Computed values

Q: What does LAK on r2SCAN geometries give for an O atom (bonded to 2 In and 1 Zn at 1.92 to 2.18 Å) in amorphous InGaZnO4 of low density (4.75 g/cm³) (defect-free, quenched sample 6) (remark: such values missed their lab check; a learned potential made the glass)?
A: The NQCC C_Q for ¹⁷O is 3.64 MHz.